Computed values

Calculations on substitutional Gd on the In site (Gd_{In}) in In6TeO12 (space group R-3) with r2SCAN with HSE06 band edges yield a unpaired electrons outside 4f shells (charge +1) of 1 and a unpaired electrons outside 4f shells (charge 0) of 0.00.

With r2SCAN+rVV10 with HSE06 band edges, we obtain for K-site Tm in antiperovskite IK3O (remark: further charges may be stable) a unpaired electrons outside 4f shells (charge +2) of 0.00, a unpaired electrons outside 4f shells (charge +1) of 1 and a unpaired electrons outside 4f shells (charge 0) of 0.00.